Simulation summary

At the DFT-r2SCAN level, orthorhombic AgCu5(100) in Cmmm (10.9 Å film) shows a specific surface energy of 1.50 J/m2.
At the HSEsol level, cubic IrSn2(311) in Fm-3m (3.8 Å film) shows a calculated band gap of 0.00 eV. As measured, bulk IrSn2 (Fm-3m) has a band gap of 0 eV (a metal, no gap).
According to DFT-HSE06, trigonal Sc6Sn2O in P-3m1 (remark: doubtful: it includes the strain energy of another functional's geometry) has a formation energy from the elements of -1.10 eV/atom.
According to DFT (LDA), cubic ordered BaTe0.25Se0.75 in Im-3m has a hole conductivity effective mass (directional harmonic mean) of 0.244 m_e.
At the SOGGA level, Co3Zn in P4/mmm shows a compression modulus of 200 GPa.
At the SevenNet-0 (machine-learned potential) level, tetragonal BaFeRhAs2 in I-4m2 (remark: without LO-TO splitting) shows a highest Γ-point phonon frequency of 212 1/cm.
At the r²SCAN-L level, a Pb_Ga center in tetragonal SrIn6Ga2 in P4/mmm (1 in 8) (remark: doubtful: it includes the strain energy of another functional's geometry) shows a substitutional energy of 0.36 eV.
At the DFT-PBEsol level, the (111) surface of L12 Ni3Ge in Pm-3m (8.1 Å film) shows a WF of 4.97 eV.
At the DFT (LDA) level, monoclinic Rb2P2MnS6(010) in P2_1/c (6.1 Å film) shows a net magnetic moment μ of 0.45 μB/atom.
At the DFT-r2SCAN level, an Ag_In center in indium(III) nitride (InN) (1 in 18) shows a unit cell dimension a of 3.552 angstrom, a cell parameter along the c axis of 5.722 angstrom, an average bond length at the dopant site (4 nearest neighbors) of 2.235 angstrom and a relative variation of the volume per atom of 0.262 %.
According to MACE-MPA-0 (machine-learned potential), tetragonal ordered Ba3Si0.5Ge0.5O in I-42m has a formation energy from the elements of -1.28 eV/atom.
At the MACE-MPA-0 (machine-learned potential) level, orthorhombic SrAuP in Pmmm shows a compression modulus of 59 GPa.
According to DFT-HSE06, Mn substituting for V in Nb3VS6 in P6322 (1 in 4) has a cell spin magnetic moment of 10.58 μB and a largest atomic spin magnetic moment of 4.250 μB.
At the HSE03 level, orthorhombic ordered Mg0.6Zn0.4(100) in Immm (6.6 Å film) shows a calculated band gap of 0.00 eV.
At the GAM level, IrCo4Pt in P-3m1 shows a net magnetic moment μ of 1.36 μB/atom.
According to DFT-PBEsol, Co4CuAl5 in P4/mmm has a lowest zone-centre optic mode frequency (negative when imaginary) of 102.6 1/cm.
At the r²SCAN+rVV10 level, the (100) surface of Mg2Cd3S4Se in Imm2 (8.2 Å film) (remark: doubtful: it includes the strain energy of another functional's geometry) shows a specific surface energy of 0.61 J/m2.
At the DFT-HSE06 level, a Cd_Au center in rhombohedral Y2Rh3Au in R-3m (1 in 4) shows a substitutional energy of 0.62 eV.
At the DFT-HSE06 level, a neutral Li_i center in monoclinic Mg3VO4 in P2/c (32-atom cell) shows a calculated HOMO-LUMO energy gap ΔEHL of 0.000 eV.
At the HISS level, monoclinic YMg7C8N16 in C2/m (close pair) (remark: doubtful: it includes the strain energy of another functional's geometry) shows a pair interaction energy (negative = attractive) of -1.200 eV.
At the HSEsol level, a neutral Sb_S center (next to 1 Cu and 1 S) in monoclinic Rb2Ba3Cu2Sb2S10 in C2/m (38-atom cell) shows a calculated HOMO-LUMO energy gap ΔEHL of 0.759 eV, a cell spin magnetic moment of 1 μB and a largest atomic spin magnetic moment of 0.231 μB.
At the PET-MAD-S 1.6 (machine-learned potential) level, the (11-20) surface of NaLiZnTe2 in P3m1 (13.3 Å film) shows a specific surface energy of 0.31 J/m2.
At the DFT-PBEsol level, orthorhombic ordered PtNi2Al2.5Ga0.5 in Imm2 (middle pair) shows a DOS within ~0.4 eV of EF of 0.409 states/eV per atom and a pair interaction energy (negative = attractive) of 0.165 eV.
At the DFT-r2SCAN level, monoclinic SrPt2InSb(010) in P2_1/m (9.0 Å film) shows a specific surface energy of 0.80 J/m2.
According to DFT-PBEsol, Se substituting for S in a sheet of HfS2 (1 in 24) has an ionization potential (IP) of 6.26 eV.
According to DFT-r2SCAN, orthorhombic YNi4Ge in Cmmm has a volume of 13.7 Å^3/atom.
At the DFT-HSE06 level, rhombohedral Sc4PtNi2Au(10-10) in R-3m (6.6 Å film) shows a calculated band gap of 0.00 eV.
According to DFT (LDA), monoclinic Rb2Se5 in C2/m has a hole conductivity effective mass (directional harmonic mean) of 0.541 m_e.
According to DFT-r2SCAN, hexagonal MgCu2(10-10) in P6_3/mmc (8.5 Å film) has an average nearest-neighbour interatomic distance of 2.535 angstrom, a film thickness measured between the outermost atomic centers of 7.022 angstrom and a shortest interatomic distance of 2.373 angstrom.
According to DFT-PBEsol, a neutral H_i center in orthorhombic TaPt2 in Immm (27-atom cell, Ta-rich) has a formation energy of 0.43 eV.
At the DFT (LDA) level, an Ir_Al center in zinc aluminate spinel (1 in 8) (remark: doubtful: it includes the strain energy of another functional's geometry) shows a substitutional energy of 6.93 eV.
According to N12, a neutral H_i center in tetragonal Nb8Pd in I4/mmm (27-atom cell, Pd-rich) (remark: doubtful: it includes the strain energy of another functional's geometry) has a formation energy of -0.30 eV.